- MoOCl3 adsorbed on Mo(110) precovered with 14.3 Zn per nm², 1.12 nm² cell: rev-vdW-DF2 shortest Mo–Zn bond length between adsorbate and surface 2.63 Å, shortest Cl–Zn bond length between adsorbate and surface 2.42 Å, maximum Mo-Cl bond length within the adsorbate 2.48 Å, d(Mo–O) in the adsorbate 1.67 Å